Relaxed structures from a DFT study of Si on P's site at the Al core of the 30° Shockley partial in AlP (F-43m)

They can include metastable forms and reference structures, such as a clean host or a free molecule. Learned potentials proposed many of the starting structures, and made any amorphous part.

The defect in the dipole's cell (Al288P287Si, charge +2, net moment 1 μB), relaxed in r2SCAN:
576
Lattice="20.7067 -18.9869 0.9243 19.6401 18.9869 -0.847 0 0 15.4947" pbc="T T T"
P 12.065 9.074 -0.362
Al 14.314 9.866 -0.262
Al 27.739 9.875 -0.299
P 14.334 12.25 -0.26
P 16.601 5.921 -0.196
P 23.32 5.915 -0.151
Al 18.841 6.704 -0.16
Al 25.541 6.713 -0.197
P 18.814 9.075 -0.188
P 25.517 9.076 -0.22
Al 21.051 9.859 -0.178
P 21.052 12.23 -0.159
Al 16.585 13.035 -0.184
Al 23.283 13.016 -0.182
P 21.159 2.753 -0.067
Al 23.379 3.548 -0.078
Al 16.67 3.555 -0.123
P 16.638 15.416 -0.127
P 23.305 15.387 -0.118
Al 18.896 16.209 -0.084
Al 14.698 0.402 0.044
P 12.535 -0.444 0.127
P 19.058 -0.4 0.059
P 25.744 -0.411 0.09
Al 21.282 0.386 0.056
Al 27.922 0.441 0.071
Al 19.191 -2.767 0.168
Al 12.556 -2.817 0.27
Al 25.933 -2.781 0.252
P 28.287 -6.718 0.38
Al 10.358 -6.074 0.444
P 10.396 -3.751 0.447
P 30.548 -3.491 0.391
Al 30.532 -5.9 0.467
P 8.1 -6.76 0.568
Al 5.881 -2.798 0.671
Al 32.823 -2.742 0.724
P 5.929 -0.415 0.803
Al 3.772 0.426 0.899
P 32.997 -0.352 1.03
P 39.755 -0.398 0.966
Al 37.528 0.406 0.987
P 4.088 2.78 1.143
Al 6.365 3.547 1.215
P 6.418 5.919 1.32
Al 33.333 3.66 1.397
P 33.353 6.006 1.446
Al 8.68 6.676 1.499
P 9.252 -0.594 1.606
P 11.031 2.712 1.606
P 31.1 2.945 1.635
P 13.216 5.914 1.65
Al 28.87 6.788 1.637
P 28.867 9.136 1.63
Al 10.94 9.882 1.553
Al 13.271 3.543 1.725
P 26.668 5.941 1.739
Al 15.462 6.705 1.724
P 15.445 9.08 1.687
Al 17.69 9.867 1.742
Al 24.4 9.859 1.726
P 24.395 12.226 1.742
P 17.801 2.759 1.838
Al 26.704 3.577 1.82
P 19.968 5.915 1.787
Al 22.199 6.702 1.786
P 22.17 9.071 1.759
P 17.701 12.243 1.756
Al 19.944 13.029 1.782
P 19.992 15.404 1.847
Al 22.232 16.205 1.84
P 24.502 2.757 1.87
Al 20.034 3.547 1.86
P 15.729 -0.397 2.035
P 22.414 -0.411 2.008
P 29.039 -0.412 2.013
Al 11.358 0.383 1.98
Al 17.951 0.395 1.999
Al 24.622 0.391 2.01
Al 31.099 0.651 1.991
P 18.084 -16.214 2.083
Al 20.326 -15.415 2.057
P 20.389 -13.043 2.149
P 20.325 -3.56 2.113
Al 15.853 -2.765 2.136
Al 22.557 -2.778 2.128
Al 22.633 -12.256 2.163
Al 15.949 -12.217 2.208
P 15.943 -9.856 2.24
P 22.653 -9.883 2.197
Al 18.177 -9.077 2.197
Al 24.898 -9.103 2.245
P 18.15 -6.71 2.186
P 24.89 -6.726 2.223
Al 20.385 -5.929 2.174
P 13.635 -3.567 2.229
P 27.095 -3.564 2.218
Al 13.676 -5.936 2.265
Al 27.134 -5.944 2.295
Al 9.222 -2.897 2.298
Al 29.336 -2.771 2.273
P 29.406 -9.919 2.384
Al 11.468 -9.095 2.375
P 11.454 -6.738 2.405
P 31.664 -6.709 2.428
Al 6.981 -5.982 2.517
Al 33.923 -5.945 2.594
P 6.996 -3.618 2.56
P 33.973 -3.56 2.649
Al 7.24 0.393 2.613
Al 36.247 -2.785 2.749
P 2.729 -0.405 2.837
P 36.451 -0.411 2.927
Al 0.516 0.405 2.869
Al 34.265 0.413 2.956
P 7.544 2.713 3.136
P 34.406 2.781 3.281
Al 32.242 6.77 3.407
Al 9.826 3.456 3.478
P 9.818 5.851 3.463
P 12.064 9.073 3.512
Al 29.999 3.704 3.595
P 29.998 6.038 3.557
Al 12.063 6.684 3.565
Al 14.314 9.862 3.613
Al 27.749 9.886 3.586
P 14.335 12.244 3.618
P 14.408 2.752 3.701
P 27.84 2.773 3.747
P 16.595 5.913 3.676
P 23.328 5.918 3.726
Al 18.835 6.703 3.713
Al 25.549 6.72 3.682
P 18.813 9.076 3.683
P 25.524 9.085 3.658
Al 21.051 9.865 3.695
P 21.061 12.239 3.712
Al 16.586 13.026 3.696
Al 23.296 13.031 3.69
P 21.169 2.756 3.81
Al 16.656 3.543 3.753
Al 23.388 3.551 3.803
P 16.64 15.403 3.763
P 23.35 15.408 3.751
Al 18.892 16.202 3.796
P 19.097 -0.402 3.935
Al 14.541 0.393 3.937
Al 21.313 0.391 3.94
Al 27.934 0.402 3.945
P 21.427 -16.211 3.987
Al 16.996 -15.403 4.039
Al 23.679 -15.416 4.008
Al 19.205 -2.769 4.044
P 12.28 -0.409 4.046
P 25.744 -0.416 3.967
P 17.044 -13.032 4.128
P 23.749 -13.045 4.102
Al 19.281 -12.243 4.094
P 19.29 -9.872 4.13
Al 21.53 -9.089 4.131
P 21.511 -6.718 4.118
Al 17.034 -5.927 4.126
Al 23.752 -5.94 4.148
P 16.981 -3.56 4.068
P 23.699 -3.568 4.083
Al 12.491 -2.773 4.149
Al 25.936 -2.783 4.128
Al 26 -12.264 4.171
P 26.031 -9.885 4.193
Al 14.83 -9.08 4.19
P 14.807 -6.718 4.185
P 12.601 -9.87 4.28
Al 28.282 -9.104 4.298
P 28.293 -6.712 4.252
Al 10.303 -5.913 4.327
Al 30.539 -5.897 4.338
P 10.255 -3.508 4.336
P 30.565 -3.487 4.253
P 8.094 -6.737 4.447
Al 5.953 -2.793 4.538
Al 32.856 -2.784 4.59
P 6.218 -0.417 4.627
Al 3.952 0.394 4.74
P 33.155 -0.418 4.883
P 39.747 -0.408 4.861
Al 37.546 0.409 4.899
Al 31.096 0.645 4.974
P 4.117 2.762 5.004
Al 6.382 3.536 5.07
Al 33.361 3.647 5.25
P 6.427 5.912 5.181
P 33.362 5.997 5.319
Al 8.684 6.676 5.365
Al 10.94 9.885 5.427
P 10.985 2.681 5.505
P 31.142 2.91 5.488
P 13.203 5.894 5.526
Al 28.888 6.752 5.525
P 28.873 9.109 5.508
Al 13.246 3.517 5.608
P 26.676 5.931 5.614
Al 15.454 6.691 5.597
P 15.443 9.066 5.559
P 22.166 9.072 5.631
Al 17.688 9.858 5.616
Al 24.395 9.858 5.599
P 17.705 12.234 5.631
P 24.387 12.223 5.62
P 17.803 2.76 5.707
P 24.519 2.754 5.747
Al 20.034 3.549 5.73
Al 26.726 3.566 5.682
P 19.966 5.917 5.659
Al 22.196 6.704 5.657
Al 19.947 13.026 5.654
P 20 15.401 5.717
Al 22.239 16.208 5.701
P 15.742 -0.404 5.846
Al 17.957 0.396 5.841
Al 20.324 -15.408 5.934
P 22.44 -0.406 5.898
P 29.178 -0.373 5.864
Al 24.66 0.389 5.905
P 18.083 -16.208 5.961
P 20.389 -13.038 6.023
Al 22.632 -12.246 6.038
P 20.33 -3.557 5.993
Al 15.852 -2.771 5.992
Al 22.562 -2.775 6.004
Al 15.954 -12.219 6.082
P 15.945 -9.857 6.119
P 22.656 -9.874 6.07
Al 18.179 -9.076 6.073
Al 24.902 -9.095 6.12
P 18.152 -6.708 6.066
P 24.899 -6.717 6.096
Al 13.678 -5.944 6.121
Al 20.387 -5.927 6.051
P 13.635 -3.577 6.06
P 27.121 -3.549 6.087
Al 29.369 -2.745 6.138
Al 11.236 0.373 6.064
Al 11.466 -9.103 6.217
P 11.455 -6.748 6.21
Al 27.144 -5.932 6.167
P 29.408 -9.919 6.254
P 31.663 -6.706 6.304
Al 6.973 -5.988 6.403
Al 9.193 -2.892 6.399
Al 33.925 -5.953 6.475
P 6.971 -3.629 6.473
P 33.977 -3.569 6.537
Al 36.246 -2.78 6.632
P 2.772 -0.401 6.646
Al 0.559 0.406 6.707
Al 7.113 0.414 6.702
P 36.428 -0.401 6.822
Al 34.236 0.458 6.849
P 7.502 2.748 7.031
P 9.203 -0.584 7.076
P 34.407 2.807 7.167
P 9.809 5.862 7.338
Al 32.241 6.773 7.277
Al 9.8 3.473 7.365
P 30.028 5.952 7.437
Al 12.059 6.683 7.437
P 12.064 9.07 7.382
Al 30.043 3.585 7.49
Al 25.543 6.709 7.55
P 25.516 9.073 7.528
Al 14.317 9.851 7.485
Al 27.739 9.87 7.45
P 14.343 12.227 7.488
P 14.431 2.756 7.571
P 27.852 2.776 7.627
Al 16.667 3.556 7.624
P 16.598 5.922 7.551
P 23.32 5.915 7.596
Al 18.838 6.706 7.587
P 18.811 9.076 7.56
Al 21.047 9.861 7.57
P 21.048 12.232 7.59
Al 16.59 13.023 7.568
Al 23.28 13.019 7.566
P 16.651 15.401 7.636
P 23.301 15.389 7.631
P 21.163 2.754 7.68
Al 23.385 3.548 7.668
Al 18.906 16.203 7.67
P 19.063 -0.399 7.808
P 25.854 -0.401 7.843
Al 14.694 0.402 7.791
Al 21.29 0.387 7.807
Al 28.077 0.431 7.819
P 21.442 -16.21 7.853
Al 17.003 -15.398 7.92
Al 23.692 -15.416 7.869
P 16.963 -3.553 7.942
Al 19.192 -2.766 7.916
P 12.531 -0.445 7.874
P 17.049 -13.029 8.003
P 23.754 -13.045 7.967
Al 26.007 -12.272 8.039
Al 19.286 -12.24 7.97
P 19.296 -9.87 8.004
Al 21.534 -9.086 8.006
P 21.519 -6.714 7.991
Al 17.023 -5.922 8
Al 23.76 -5.933 8.019
P 23.715 -3.558 7.953
Al 12.554 -2.818 8.017
Al 25.954 -2.774 7.995
P 26.034 -9.891 8.064
Al 14.819 -9.075 8.063
P 14.791 -6.709 8.061
P 28.294 -6.714 8.125
P 30.564 -3.479 8.136
P 12.583 -9.853 8.152
Al 28.283 -9.107 8.171
Al 10.356 -6.075 8.191
Al 30.538 -5.89 8.215
P 10.393 -3.752 8.194
P 8.099 -6.763 8.316
Al 5.878 -2.796 8.42
Al 32.859 -2.775 8.476
P 5.927 -0.414 8.552
Al 3.77 0.426 8.649
P 33.126 -0.4 8.732
P 39.812 -0.407 8.722
Al 37.604 0.404 8.755
P 4.085 2.78 8.889
Al 6.362 3.545 8.961
Al 33.359 3.656 9.146
P 6.416 5.916 9.067
P 33.362 6.003 9.189
Al 8.678 6.672 9.246
Al 10.936 9.874 9.299
P 9.249 -0.593 9.353
P 11.029 2.711 9.353
P 31.165 2.838 9.443
P 13.214 5.913 9.397
Al 28.886 6.757 9.364
P 15.444 9.077 9.44
P 28.873 9.112 9.369
Al 13.269 3.542 9.472
P 19.964 5.916 9.533
P 26.675 5.932 9.48
Al 15.461 6.703 9.474
Al 22.196 6.704 9.53
P 22.167 9.072 9.505
Al 17.688 9.863 9.493
Al 24.397 9.86 9.47
P 17.701 12.239 9.511
P 24.393 12.227 9.488
Al 19.943 13.027 9.535
P 17.799 2.76 9.583
P 24.513 2.753 9.61
Al 20.031 3.548 9.603
Al 26.717 3.568 9.554
P 19.993 15.402 9.605
Al 22.233 16.204 9.593
P 22.443 -0.407 9.747
Al 11.356 0.383 9.727
Al 17.948 0.396 9.743
Al 24.664 0.387 9.738
P 18.103 -16.21 9.832
Al 20.339 -15.411 9.805
P 15.726 -0.398 9.781
P 29.201 -0.387 9.829
P 20.396 -13.039 9.896
Al 22.638 -12.253 9.91
P 22.656 -9.88 9.944
Al 18.18 -9.074 9.943
P 18.154 -6.707 9.932
Al 20.389 -5.926 9.92
P 20.332 -3.556 9.859
Al 15.852 -2.766 9.882
Al 22.565 -2.775 9.871
Al 31.364 0.539 9.942
Al 15.957 -12.217 9.954
P 15.946 -9.855 9.986
Al 24.901 -9.1 9.991
P 24.893 -6.722 9.969
Al 13.675 -5.938 10.011
Al 27.138 -5.941 10.039
P 13.634 -3.569 9.975
P 27.106 -3.558 9.961
Al 9.221 -2.897 10.044
Al 29.352 -2.771 10.031
P 29.403 -9.926 10.13
Al 11.467 -9.099 10.119
P 11.453 -6.742 10.151
P 31.659 -6.721 10.175
Al 6.979 -5.98 10.261
Al 33.924 -5.976 10.34
P 6.995 -3.616 10.307
P 33.976 -3.61 10.398
Al 7.238 0.393 10.362
Al 36.238 -2.8 10.502
P 2.737 -0.407 10.595
Al 0.527 0.404 10.636
Al 34.372 0.466 10.628
P 36.513 -0.428 10.674
P 7.542 2.713 10.884
P 34.453 2.82 11.028
Al 32.245 6.768 11.147
Al 9.825 3.455 11.226
P 9.817 5.849 11.211
Al 29.994 3.69 11.323
P 30.003 6.026 11.298
Al 12.062 6.682 11.313
P 12.062 9.07 11.259
Al 27.749 9.885 11.316
P 14.407 2.752 11.448
P 16.593 5.913 11.426
Al 25.547 6.719 11.417
P 18.813 9.074 11.433
P 25.524 9.084 11.398
Al 14.312 9.86 11.367
Al 21.051 9.864 11.443
P 14.33 12.241 11.376
Al 16.581 13.025 11.448
Al 23.297 13.03 11.439
P 21.166 2.756 11.55
P 27.833 2.777 11.496
Al 16.655 3.543 11.501
Al 23.384 3.551 11.536
P 23.326 5.918 11.467
Al 18.835 6.702 11.461
P 21.062 12.237 11.462
P 16.631 15.403 11.52
P 23.352 15.406 11.501
Al 18.885 16.201 11.55
P 21.43 -16.212 11.74
P 19.096 -0.402 11.673
P 25.765 -0.416 11.709
Al 14.54 0.393 11.684
Al 21.312 0.39 11.669
Al 27.954 0.412 11.683
Al 17.031 -15.377 11.788
Al 23.68 -15.419 11.758
Al 19.293 -12.232 11.843
P 16.981 -3.56 11.814
P 23.702 -3.565 11.828
Al 19.205 -2.77 11.787
P 12.279 -0.409 11.793
P 17.058 -13.013 11.877
P 23.747 -13.048 11.851
Al 25.997 -12.27 11.919
P 19.295 -9.864 11.878
P 26.023 -9.895 11.941
Al 14.83 -9.08 11.935
Al 21.534 -9.085 11.878
P 14.807 -6.718 11.931
P 21.514 -6.714 11.865
Al 17.034 -5.926 11.872
Al 23.754 -5.938 11.894
Al 12.491 -2.773 11.895
Al 25.94 -2.785 11.87
P 12.601 -9.872 12.024
Al 28.272 -9.122 12.045
P 28.27 -6.737 12
P 30.51 -3.553 12.007
Al 10.304 -5.913 12.071
Al 30.512 -5.938 12.087
P 10.255 -3.509 12.082
P 8.094 -6.738 12.187
Al 5.954 -2.793 12.287
Al 32.778 -2.816 12.287
P 6.22 -0.418 12.378
Si 32.912 -0.38 12.364
Al 3.954 0.392 12.496
P 39.735 -0.408 12.624
Al 37.53 0.409 12.667
P 4.117 2.761 12.755
Al 6.382 3.534 12.819
P 6.426 5.91 12.93
Al 33.363 3.656 12.997
P 33.359 6.005 13.064
Al 8.683 6.673 13.114
Al 31.023 0.708 13.201
Al 28.873 6.776 13.249
P 28.868 9.126 13.243
Al 10.939 9.879 13.176
P 10.986 2.681 13.254
P 31.104 2.996 13.279
P 13.203 5.895 13.275
Al 15.454 6.693 13.348
P 15.443 9.069 13.312
Al 24.397 9.856 13.343
Al 13.247 3.518 13.356
Al 26.7 3.577 13.42
P 19.967 5.915 13.405
P 26.667 5.94 13.354
Al 22.198 6.702 13.401
P 22.168 9.07 13.378
Al 17.688 9.859 13.365
P 17.704 12.235 13.381
P 24.389 12.221 13.366
Al 19.946 13.026 13.403
P 17.804 2.759 13.453
P 24.5 2.756 13.484
Al 20.035 3.547 13.474
P 19.999 15.4 13.467
Al 22.239 16.207 13.45
P 15.743 -0.404 13.591
P 22.417 -0.41 13.631
Al 17.959 0.395 13.584
Al 24.628 0.391 13.625
P 18.088 -16.207 13.717
Al 20.327 -15.409 13.688
P 20.326 -3.559 13.739
Al 15.853 -2.77 13.738
Al 22.558 -2.778 13.748
P 29.066 -0.393 13.682
P 20.39 -13.038 13.773
Al 15.954 -12.213 13.829
Al 22.632 -12.248 13.787
P 22.653 -9.876 13.819
Al 18.179 -9.075 13.821
P 18.151 -6.708 13.812
P 24.89 -6.723 13.846
Al 20.386 -5.928 13.797
P 13.636 -3.576 13.806
P 27.101 -3.558 13.841
Al 11.238 0.373 13.812
P 15.944 -9.852 13.867
Al 24.898 -9.1 13.868
Al 13.679 -5.942 13.867
Al 27.134 -5.942 13.917
Al 29.35 -2.773 13.897
P 29.406 -9.924 14.003
Al 11.467 -9.101 13.961
P 11.456 -6.745 13.955
P 31.658 -6.715 14.053
Al 6.975 -5.99 14.147
Al 9.195 -2.893 14.146
Al 33.91 -5.929 14.22
P 6.974 -3.631 14.22
P 33.936 -3.537 14.27
Al 36.206 -2.766 14.369
P 2.763 -0.401 14.399
P 36.302 -0.379 14.545
Al 0.547 0.404 14.464
Al 7.117 0.414 14.451
Al 34.078 0.506 14.547
P 9.206 -0.585 14.825
P 7.504 2.749 14.78
P 34.39 2.827 14.922
Al 32.238 6.784 15.025
Al 9.802 3.474 15.114
P 9.811 5.863 15.087
Al 29.963 3.702 15.228
P 29.995 6.04 15.182
Al 12.06 6.686 15.187
P 14.433 2.756 15.319
P 27.809 2.795 15.369
P 21.441 -16.213 15.607
Al 23.691 -15.417 15.62
Al 16.994 -15.394 15.666
P 23.753 -13.046 15.716
Al 19.281 -12.241 15.717
P 21.512 -6.718 15.74
Al 17.023 -5.921 15.747
P 16.962 -3.553 15.69
P 23.699 -3.567 15.703
P 17.043 -13.027 15.751
Al 26.006 -12.274 15.787
P 19.292 -9.872 15.752
P 26.031 -9.893 15.813
Al 14.82 -9.071 15.812
Al 21.531 -9.089 15.754
P 14.791 -6.706 15.809
Al 23.752 -5.94 15.769
P 12.583 -9.844 15.9
Al 28.281 -9.111 15.918
